According to MACE-MPA-0 (machine-learned potential), ordered ZnTa₀.₅Nb₁.₅N₄ in R3̄m has an elastic Debye temperature θ_D of 508.3 K.

According to PET-MAD-S 1.6 (machine-learned potential), MoIr₂Rh₄Ga in P4/mmm has an elastic Debye temperature θ_D of 411.6 K.

At the MACE-MPA-0 (machine-learned potential) level, LaNi₂SbC in Cmcm shows an elastic Debye temperature θ_D of 312.6 K.

At the DFT (PBEsol) level, PtNiZn₃ in C2/c shows an elastic Debye temperature θ_D of 311.7 K.

At the PET-OMat-S (machine-learned potential) level, Mn4CoTe6 in R-3 shows an elastic Debye temperature θ_D of 211.0 K.

According to PET-MAD-S 1.6 (machine-learned potential), Rb₂GeClI₃ in Immm has an elastic Debye temperature θ_D of 140.0 K.

At the DFT (r2SCAN) level, ordered InP₀.₂₅As₀.₂₅Sb₀.₅ in Amm2 shows an elastic Debye temperature θ_D of 229.0 K.

At the DFT (PBEsol) level, MgCoZn₁₂ in C2/m shows an elastic Debye temperature θ_D of 335.9 K.

At the DFT (PBEsol) level, Pd₄Cu in Fmmm shows an elastic Debye temperature θ_D of 298.3 K.

According to DFT (PBEsol), V11Fe in Immm has an elastic Debye temperature θ_D of 375.0 K.

According to DFT (r2SCAN), KRb2Tl3I6 in C2/m has an elastic Debye temperature θ_D of 104.2 K.

At the DFT (PBEsol) level, MnGaB in Cmmm shows an elastic Debye temperature θ_D of 603.2 K.

At the DFT (PBEsol) level, Mg₂CuAs₂O₈ in P1̄ shows an elastic Debye temperature θ_D of 437.6 K.

At the PET-OMat-S (machine-learned potential) level, ScBi2SeS3Cl in Cm (remark: doubtful: it relaxed to a cell whose proportions differ from the given one's by over 8%) shows an elastic Debye temperature θ_D of 204.8 K.

According to DFT (PBEsol), Sr₂CaAu in Pnma has an elastic Debye temperature θ_D of 148.4 K.

At the DFT (PBEsol) level, Y₂PtAl in P4/mmm shows an elastic Debye temperature θ_D of 269.8 K.